DFT results

Cr3N8Th4 in I4/mmm by DFT-PBEsol → shear elastic modulus 125 GPa, Young's modulus 315 GPa
Fe3Ge in P63/mmc by DFT (r2SCAN) → shear elastic modulus 69 GPa, Young's modulus 181 GPa
AlFeO3 in R3c by DFT (r2SCAN) → shear elastic modulus 119 GPa, Young's modulus 305 GPa
LiO2V in I41/amd by r2SCAN+U → shear elastic modulus 115 GPa, Young's modulus 277 GPa
OZr3 in R-3m by DFT (r2SCAN) → shear elastic modulus 83 GPa, Young's modulus 208 GPa
CrVO4-type titanium(III) phosphate in Cmcm by r2SCAN+U → shear elastic modulus 66 GPa, Young's modulus 165 GPa
nickel disulfide (NiS2) in Pnnm by DFT (r2SCAN) → shear elastic modulus 65 GPa, Young's modulus 158 GPa
Cr2O3 in R-3c by DFT-PBEsol → shear elastic modulus 96.9 GPa, Young's modulus 253 GPa; vs experiment: shear modulus 123.2 GPa (α-Al2O3 type (trigonal), single crystal, 293 K, Hill average, ultrasonic pulse), Young's modulus 276 GPa (probably elevated)
Cr5Nb2O18W2 in P42nm by r2SCAN+U → shear elastic modulus 112 GPa, Young's modulus 289 GPa
ZnGa2S4 in Imma by DFT (r2SCAN) → shear elastic modulus 41 GPa, Young's modulus 106 GPa
Al9Fe4 in P4/mmm by DFT (r2SCAN) → shear elastic modulus 65 GPa, Young's modulus 162 GPa
Gd2ZrO5 in Cmcm by DFT (r2SCAN) → shear elastic modulus 44 GPa, Young's modulus 120 GPa
Cu2F2O in C2/c by r2SCAN+rVV10 → shear elastic modulus 30 GPa, Young's modulus 83 GPa
BIr2Sn in Pmmn by DFT (r2SCAN) → shear elastic modulus 84 GPa, Young's modulus 222 GPa
V5O8 in Pbca by r2SCAN+U → shear elastic modulus 101 GPa, Young's modulus 262 GPa
LuVSi in P-62m by DFT (r2SCAN) → shear elastic modulus 59 GPa, Young's modulus 148 GPa